compound	symmetry	case	functional	electron affinity χ [eV]
AgBS2	-	(001) film, about 9 Å thick (on the ordered crystal's own axes), with O for the outermost S	r²SCAN	4.19
monoclinic YHOS	#11	(010) surface plane, 3.9 Å thick	PBEsol	2.19
monoclinic Zn₂Pd₃O₈	#12	(100) surface plane, 9.4 Å thick	r²SCAN	5.48
monoclinic Zr₃Sr₂O₈	#12	(110) surface plane, 16.9 Å thick	PBEsol	1.94
GeSiO4	P-421m	(001) surface, 5.6 Å film	PBEsol	5.12
monoclinic VMg₂Br₆	#12	freestanding sheet, 2 layers thick	HSE06+D3(BJ)	2.30
monoclinic NbAl₂KO₆	#15	(001) surface plane, 11.3 Å thick	HSE06	2.94
monoclinic Sb₆Se₄Te₅	#12	freestanding sheet, 2 layers thick	PBEsol+D3(BJ)	4.76
monoclinic CsAsH	#12	(010) surface plane, 11.3 Å thick	r²SCAN	1.36
monoclinic Hf₃S₂Se₂Te₂	#5	freestanding sheet, 1-layer slab	vdW-DF	4.85
rhombohedral ZnCs₄As₂	#166	(112̄0) surface plane, 9.2 Å thick	optB88-vdW	1.64
wurtzite-derived Mg₂SbN₃	#36	(100) surface plane, 15.4 Å thick	r²SCAN	3.07